First-principles data

Within r²SCAN, As2InPd7Te2 (I4/mmm) is found to have an average Bader volume of Pd of 17.7 Å^3, an average Bader volume of In of 14.8 Å^3, an average Bader volume of As of 19.5 Å^3 and an average Bader volume of Te of 26.9 Å^3.

Within r²SCAN, AsNbRu (P-62m) is found to have an average Bader volume of Nb of 13.9 Å^3, an average Bader volume of Ru of 16.1 Å^3 and an average Bader volume of As of 16.1 Å^3.